Calculations on CsScHf2O6 [P4/mmm] (same cell size and shape as CsYHf2O6) with PBE yield a calculated E_gap of 1.7 eV.
Calculations on rutile GeO2 [P42/mnm] (+0.8% uniaxial strain along [100]) with GLLB-SC yield an electron effective mass m* of 0.26 m0.